First-principles data

rVV10 run on monoclinic Sn₂Ge₆TeSSe₆ (Cm) finished: theoretical density = 5.139 g cm⁻³, average nearest-neighbor distance = 2.628 Å, cell length a = 9.330 Å, b = 8.014 Å, lattice constant c = 12.21 Å, lattice angle β of the conventional cell = 112.3 degrees